## cementite-type PPd<sub>3</sub>, -1.6% uniaxial strain along [010]
AM05 results
density of states within about 0.4 eV of the Fermi level: 0.381 states/eV per atom

## ordered W<sub>0.5</sub>Mo<sub>0.5</sub>Al<sub>5</sub> (#149), +4.5% shear strain between [11-20] and [1-100]
PBE results
density of states within about 0.4 eV of the Fermi level: 0.200 states/eV per atom
shear stress: 3.834 GPa

## CSi3 (P21/m)
PBE results
density of states within about 0.4 eV of the Fermi level: 0.209 states/eV per atom

## ordered Nb<sub>0.5</sub>Ta<sub>0.5</sub>O<sub>2</sub> (#31)
r2SCAN+rVV10 results
density of states within about 0.4 eV of the Fermi level: 0.414 states/eV per atom

## MoN<sub>6</sub>Ti<sub>5</sub> (#12), -1.2% uniaxial strain along [001]
PBEsol results
density of states within about 0.4 eV of the Fermi level: 0.432 states/eV per atom
energy relative to the unstrained cell: 1.884 meV/atom
uniaxial stress, positive in tension: -5.139 GPa

## Ti2AlN3 (P63mc)
PBE results
density of states within about 0.4 eV of the Fermi level: 0.416 states/eV per atom
shear modulus (Hill average): 78.02 GPa
Young's modulus (Hill average): 206.0 GPa
elastic constant C11: 306.2 GPa
elastic constant C12: 143.4 GPa
elastic constant C13: 133.2 GPa

## ordered CuZnAs<sub>0.25</sub>P<sub>0.75</sub> (#215), +3% biaxial strain in the (001) plane, other dimensions held
PBE results
density of states within about 0.4 eV of the Fermi level: 0.104 states/eV per atom
mean in-plane stress, positive in tension: 4.674 GPa

## Bi<sub>3</sub>Th<sub>5</sub> (#193)
PBEsol results
density of states within about 0.4 eV of the Fermi level: 1.216 states/eV per atom

## NbS<sub>8</sub>W<sub>3</sub> (#187)
LDA results
remark: doubtful: the average over energy may be far from the value at the Fermi level itself, and can even change the other way
density of states within about 0.4 eV of the Fermi level: 0.189 states/eV per atom

## Pt6Si5 (P21/m), -3% uniaxial strain along [010], other dimensions held
LDA results
density of states within about 0.4 eV of the Fermi level: 0.157 states/eV per atom

## CoNi<sub>3</sub>Si<sub>8</sub> (#65), +3% biaxial strain in the (001) plane, other dimensions held
PBE results
density of states within about 0.4 eV of the Fermi level: 0.262 states/eV per atom
energy relative to the unstrained cell: 24.47 meV/atom
mean in-plane stress, positive in tension: 9.240 GPa

## Nb<sub>5</sub>Ru<sub>7</sub>TaTi (#38), -1% uniaxial strain along [100]
PBE results
density of states within about 0.4 eV of the Fermi level: 0.844 states/eV per atom
energy relative to the unstrained cell: 1.437 meV/atom
uniaxial stress, positive in tension: -2.925 GPa

## Fe<sub>4</sub>MgNiO<sub>8</sub> (#160), +2.25% shear strain between [11-20] and [0001]
PBE results
remark: doubtful
density of states within about 0.4 eV of the Fermi level: 0.457 states/eV per atom
energy relative to the unstrained cell: 0.825 meV/atom

## Mo3ReS7Te (Cm)
LDA results
density of states within about 0.4 eV of the Fermi level: 0.231 states/eV per atom

## O<sub>8</sub>Ti<sub>3</sub>W (#10)
vdW-DF-cx results
remark: doubtful
density of states within about 0.4 eV of the Fermi level: 0.398 states/eV per atom

## Al<sub>6</sub>CuRu<sub>5</sub> (#65), -3.6% uniaxial strain along [001]
LDA results
density of states within about 0.4 eV of the Fermi level: 0.495 states/eV per atom